With r2SCAN, we obtain for a Ga atom (bonded to 5 O; to 4 O without the defect; 3.92 Å from the defect) at an O vacancy holding two H (charge 0; as two H on metals; the missing O was bonded to 2 In and 1 Ga; nearest metals Ga at 1.7 Å, In at 2.0 Å, In at 2.4 Å, Ga at 3.3 Å and Zn at 3.8 Å) in low-density a-InGaZnO4 model with ρ = 4.75 g·cm⁻³ (remark: such values missed their lab check; a learned potential made the glass) a ⁷¹Ga quadrupolar coupling constant C_Q of 10.0 MHz and a quadrupolar asymmetry of 0.80.